First-principles data

HSE06 run on wurtzite AlN [P63mc], Ge on Al's site next to Ge on Al's site, charge -1, spin 1/2, about Cs symmetry, nucleus: N with 3 Al at 1.81 to 1.93 Å and 1 Ge at 1.88 Å, 1.88 Å from the atom with the most spin (remark: this charge is never the stable one) finished: ¹⁴N HFC principal value Aii (lowest in magnitude) = 14.0 MHz, intermediate-magnitude principal value of the ¹⁴N hyperfine tensor = 15.0 MHz, largest-magnitude principal component of the nitrogen-14 hyperfine interaction = 30.8 MHz, core polarisation term of the ¹⁴N isotropic HFCC = -5.17 MHz
HSE06 run on wurtzite gallium mononitride, (In_Ga–Be_Ga) defect complex, charge 0, spin 1/2, about C1 symmetry, nucleus: N with 4 Ga at 1.95 to 1.96 Å, 2.98 Å from the atom with the most spin finished: ¹⁴N HFC principal value Aii (lowest in magnitude) = 1.57 MHz, intermediate-magnitude principal value of the ¹⁴N hyperfine tensor = 1.61 MHz, largest-magnitude principal component of the nitrogen-14 hyperfine interaction = 9.18 MHz, core polarisation term of the ¹⁴N isotropic HFCC = -2.43 MHz